Computed values

| formula | symmetry | case | method | remark | result |
|---|---|---|---|---|---|
| monoclinic HfO2 | P21/c | Ca on Hf's site next to a vacancy of O, charge +1, spin 1/2, on the O site with 3 Hf at a mean 2.08 Å, about C1 symmetry, nucleus: O with 3 Hf at 2.04 to 2.19 Å, 2.54 Å from the atom with the most spin | r2SCAN on HSE06 geometries | this charge is never the stable one | oxygen-17 quadrupole coupling constant (QCC) -2.00 MHz; atomic spin population (Voronoi partitioning) 0.113 electrons |
| α-aluminum oxide | - | Zn_Al–La_Al pair, charge 0, spin 1/2, about C1 symmetry, nucleus: O with 3 Al at 1.85 to 1.97 Å, with the most spin | r2SCAN on HSE06 geometries | - | oxygen-17 quadrupole coupling constant (QCC) -7.12 MHz; atomic spin population (Voronoi partitioning) 0.496 electrons |
| monoclinic zirconium dioxide | P21/c, #14 | Au_Zr, charge -2, spin 1/2, about C1 symmetry, nucleus: O with 2 Zr at 1.98 to 2.12 Å and 1 Au at 2.06 Å, 2.06 Å from the atom with the most spin | r2SCAN on HSE06 geometries | - | oxygen-17 quadrupole coupling constant (QCC) -4.15 MHz; atomic spin population (Voronoi partitioning) 0.092 electrons |
| HfZrO4 | Pc | W on Hf's site, polar orthorhombic phase, Hf and Zr in alternate (001) planes, charge -1, spin 3/2, about C1 symmetry, nucleus: O with 1 Zr at 2.11 Å, 1 Hf at 2.12 Å and 1 W at 2.13 Å, 2.13 Å from the atom with the most spin | r2SCAN on HSE06 geometries | the sign means little, as η is near 1 | oxygen-17 quadrupole coupling constant (QCC) 1.98 MHz |